Simulation summary

BaGa2As2 in P2/m, No. 10, temperature: 600, doping: 19
functional: DFT (r2SCAN)
Fermi surface complexity factor at an electron concentration of 10¹⁹ cm⁻³ and 600 K: 2.4
n-type PF_best/PF_worst at 600 K and the optimal doping for the best axis: 9.6
Nv*K* (p-type, 10¹⁹ cm⁻³, 600 K): 1.0
p-type power factor anisotropy at 600 K (best-axis peak over worst-axis value at the same doping): 4.8
two-signed S(600 K): 90 μV/K